LC-ωPBE-D3(BJ)/SMD//B3LYP-D4 with no outer waters predicts that the aqueous conversion of [Hf(C6H4O2)(OH)4]²⁻ (octahedral, singlet, ligand bound by 2 phenolic O) to [Hf(C6H4O2)(OH)4(H2O)]²⁻ (pentagonal bipyramidal, singlet, ligand bound by 2 phenolic O) (balanced by liquid water; ligand, in any protonation state: catecholate) (remark: not checked against measurements) has a standard Gibbs energy change at 25 °C of 36.9 kJ/mol.

transition-state theory on r2SCAN+rVV10 gives the reaction Ru(dmbd)(CO)2* + H2 → Ru(dmbd)(CO)(H2)* + CO on amorphous TiO2 with 4.1 OH per nm², carrying the product of Ru(dmbd)(CO)3 → Ru(dmbd)(CO)2* + CO (1.46 nm² cell, gas at 10 Pa) (remark: not checked against measurements; one patch of a glass that a learned potential made; the ligand could probably leave far faster unaided; with estimated vibrations) a log10 of the net rate per site in s⁻¹, ignoring competing reactions (150 °C) of -14.3, a log10 of the net rate per site in s⁻¹, ignoring competing reactions (250 °C) of -10.5, a log10 of the net rate per site in s⁻¹, ignoring competing reactions (350 °C) of -7.9 and a log10 of the net rate per site in s⁻¹, ignoring competing reactions (450 °C) of -6.0.